Calculations on a (001)-oriented PbClBr surface (space group Pnma) (13.7 Å film) with PBEsol yield a VBM depth below vacuum of 6.56 eV. With BEEF-vdW, we obtain for a thin (001)-oriented layer of HfNb2Ge (about 8 Å thick (on the ordered crystal's own axes)) a DOS within ~0.2 eV of EF of 0.936 states/eV per atom.